With r2SCAN, we obtain for BaNi2O2 (I41/amd) (remark: not an altermagnet) a maximum spin polarization of the current over all directions of 0.00 %, a maximum altermagnetic spin splitting of 0.00 eV and a mean altermagnetic band splitting of 0.000 eV. Calculations on orthorhombic Cu3Ni (#65) with r2SCAN (remark: not an altermagnet) yield a maximum spin polarization of the current over all directions of 0.00 %, a maximum altermagnetic spin splitting of 0.00 eV and a mean altermagnetic band splitting of 0.000 eV. Calculations on tetragonal CCoGeMn2 (#123) with r2SCAN (remark: not an altermagnet) yield a maximum spin polarization of the current over all directions of 0.00 %, a maximum altermagnetic spin splitting of 0.00 eV and a mean altermagnetic band splitting of 0.000 eV. Calculations on triclinic O24Ti15V (#1) with r2SCAN+U (remark: not an altermagnet) yield a maximum spin polarization of the current over all directions of 0.00 %, a maximum altermagnetic spin splitting of 0.00 eV and a mean altermagnetic band splitting of 0.000 eV. Calculations on GeVF5 (C2/c) with r2SCAN+U (remark: not an altermagnet) yield a maximum spin polarization of the current over all directions of 0.00 %, a maximum altermagnetic spin splitting of 0.00 eV and a mean altermagnetic band splitting of 0.000 eV. With r2SCAN, we obtain for tetragonal CoGa2 (#123) (remark: not an altermagnet) a maximum spin polarization of the current over all directions of 0.00 %, a maximum altermagnetic spin splitting of 0.00 eV and a mean altermagnetic band splitting of 0.000 eV. Calculations on tetragonal BMn2Pd2 (#123) with r2SCAN (remark: not an altermagnet) yield a maximum spin polarization of the current over all directions of 0.00 %, a maximum altermagnetic spin splitting of 0.00 eV and a mean altermagnetic band splitting of 0.000 eV. Calculations on C15 NbCo2 (Fd-3m) with r2SCAN yield a maximum spin polarization of the current over all directions of 0.00 %, a maximum altermagnetic spin splitting of 0.00 eV, a mean altermagnetic band splitting of 0.000 eV and an energy of the lowest non-altermagnetic order relative to the lowest altermagnetic order of -67.3 meV per magnetic atom.